We ran r2SCAN+rVV10//rev-vdW-DF2 on the overall reaction Ru(CH₂CHCHCH₂)(CO)₃(g) + 11 O₃(g) → Ru(s) + 7 CO₂(g) + 3 H₂(g) + 11 O₂(g) (remark: this method missed its lab check, putting depositions too far uphill) and found that its reaction energy without zero-point or thermal corrections is -42.44 eV, its ΔG at 200 °C with each gas at 1 bar is -48.32 eV, its ΔG at 300 °C with each gas at 1 bar is -49.48 eV and its ΔG at 400 °C with each gas at 1 bar is -50.63 eV.
We ran RPBE//rev-vdW-DF2 on the reaction Mo(PhEt)2(g) + 22 CH3CH(CH3)OH(g) → Mo(s) + 22 CH3C(CH3)O(g) + 16 CH4(g) (PhEt: ethylbenzene) (remark: this method missed its lab check, putting depositions too far uphill) and found that its reaction energy without zero-point or thermal corrections is -5.85 eV, its ΔG at 200 °C with each gas at 1 bar is -20.45 eV, its ΔG at 300 °C with each gas at 1 bar is -23.04 eV and its ΔG at 400 °C with each gas at 1 bar is -25.61 eV.